First-principles data

With harmonic transition-state theory on RPBE//rev-vdW-DF2, we obtain for the reaction RuCl4* → RuCl3* + Cl* on Al-terminated RuAl(100) precovered with 2.8 CH3CH(CH2)CH3 per nm² (1.07 nm² cell) (remark: may be too fast, as any rise to the separated fragments isn't counted) a log10 γ (reaction probability per gas-phase collision with the surface, no blocking by the layer, 300 °C) of 0.0.
Calculations on Ta at the coincidence interface of Ir(111) with Ta-terminated WC-type TaN(0001) (one solute atom per 1.02 nm², matched at 16:13 surface cells, rotated by 13.9°, TaN strained by 2.7% and 2.7%) with PBEsol (remark: the same calculation in r2SCAN missed its lab check; an idealized interface, with no sites tried inside the TaN; the conductor would break within itself first) yield a solute-induced change in the work of separation per solute atom in the Rice-Wang model, solute on the TaN side after fracture (negative = embrittling) of 3.49 eV.
With ωB97M-V//ωB97X-D3(BJ), we obtain for the protonolysis reaction Sn(CH₃)₃Cl(g) + HCl(g) → Sn(CH₃)₂Cl₂(g) + CH₄(g) an enthalpy of reaction at 298 K of -111.7 kJ mol⁻¹, a reaction free energy ΔG at 100 °C and 1 bar of -109.4 kJ mol⁻¹, a reaction free energy ΔG at 200 °C and 1 bar of -108.7 kJ mol⁻¹, a reaction free energy ΔG at 300 °C and 1 bar of -107.8 kJ mol⁻¹ and a reaction free energy ΔG at 400 °C and 1 bar of -106.8 kJ mol⁻¹.
With r2SCAN, we obtain for Co diffusion via vacancies in hafnium diboride (P6/mmm, hexagonal) (on Hf's site, paired with a vacancy of Hf) (remark: not checked against measurements; an upper bound; activation energies built on it missed their lab check) an activation energy for migration within the (001) plane of 4.72 eV and a peak energy of the highest impurity–vacancy exchange step, measured from the most strongly bound impurity–vacancy pair of 1.26 eV.
With harmonic transition-state theory on r2SCAN+rVV10//rev-vdW-DF2, we obtain for the reaction Mo(CH2CHCH2)Cp(CO)2* → Mo(CH2CHCH2)Cp(CO)* + CO* on Mo(321) (remark: the same calculation in rev-vdW-DF2 missed its lab check on barriers; an adsorbate's ring lies on the surface, and has nearly left its metal) a log10(k1/s⁻¹), forward step, T = 200 °C of 8.2, a log10(k1/s⁻¹), forward step, T = 300 °C of 9.1, a log10(k1/s⁻¹), forward step, T = 400 °C of 9.8 and a log10 of the reverse rate constant in s⁻¹ at 300 °C, per site at unit coverages of -0.3.
With HSE06 on r2SCAN geometries, we obtain for an O atom (bonded to 2 Ga and 1 Zn; 3.31 Å from the defect) at interstitial H (charge +1; as a hydroxyl; nearest metals In at 2.6 Å, In at 2.6 Å, In at 2.6 Å, Zn at 2.7 Å and Zn at 3.0 Å) in InGaZnO₄ (amorphous, quench rate = 3 K/ps) (remark: such values missed their lab check; a learned potential made the glass) a ¹⁷O NMR quadrupolar coupling parameter C_Q of 5.30 MHz.
Calculations on the band of the bend of GeH bonded to Ge and two Si (2 modes per cell) at the reacting site after the step O-H* + SiMe3(NMe2) → O-SiMe3* + HNMe2 on Si₀.₅Ge₀.₅(100), with OH on each dimer's Si and H on its Ge, on alternate sides of the row (1.2 nm² cell) with r2SCAN+rVV10 (remark: not checked against measurements; one random arrangement of the alloy; the product may have lower forms) yield a per-cell infrared absorption intensity for light polarized normal to the surface of 0.5 km/mol.
With RPBE//r2SCAN+rVV10, we obtain for the reaction AlCH3(g) + NH2* → NH(AlH(CH3))* (insertion in a surface bond) at a surface Al atom on H-terminated AlN(0001) apart from the reaction site (H on three top atoms in four, a neighbouring Al bears H, 1.00 nm² cell) (remark: not checked against measurements; a lower path may exist; the path was followed in a higher electronic state; the surface rearranged as it relaxed) a ΔE‡ measured from the infinitely separated reactants of -0.84 eV and an activation energy of the reverse reaction of 1.90 eV.
Calculations on brittle cleavage on a (111) plane containing an interstitial fluorine layer in rhodium metal (Fm3̄m, cubic) (4.0 F per nm² or 1 per 4 primitive cells of the plane, neutral cell, cut between atomic planes 2.19 Å apart) with PBEsol on rescaled r2SCAN geometries (remark: not checked against measurements; may be of another magnetic state) yield a change in unrelaxed cleavage energy per F atom with respect to the pristine crystal of -4.00 eV, a σ_max of the rigid traction–separation curve (estimated at the r²SCAN peak position) of 19.9 GPa and a relative change in cohesive strength vs. the pure crystal (estimated at the r2SCAN peak-stress separation) of -47.5 %.
Calculations on the protonolysis reaction Si(OCH₃)₄(g) + CH₃CH₂OH(g) → Si(OCH₂CH₃)(OCH₃)₃(g) + CH₃OH(g) with transition-state theory with Eckart tunneling on ωB97M-V//ωB97X-D3(BJ) (remark: this method missed its lab check on rates) yield a log₁₀[k∞(100 °C)/(cm³ molec⁻¹ s⁻¹)] of -27.6, a log₁₀[k∞(200 °C)/(cm³ molec⁻¹ s⁻¹)] of -25.1, a log₁₀[k∞(300 °C)/(cm³ molec⁻¹ s⁻¹)] of -23.4 and a log₁₀[k∞(400 °C)/(cm³ molec⁻¹ s⁻¹)] of -22.2.
With HSE06, we obtain for Zn on Al's site near the interface of amorphous Al2O3 on amorphous InGaZnO4 (2.0 Å into the amorphous Al2O3 from interface 2, at a site bonded to 4 O, Fermi level at the VBM of amorphous InGaZnO4, against hcp Zn and fcc Al) (remark: one site in one model; not converged with the cell's size; a hybrid's energy for a metal is a doubtful reference; not checked against measurements) a defect formation energy E_f for q = +1 of 5.14 eV.
Calculations on dissolved Ge in Hf (P63/mmc) with r2SCAN (remark: this method missed its lab check on differences between solutes) yield an equilibrium vacancy-mechanism diffusion activation energy Q, measured from its lowest-energy site of 3.19 eV.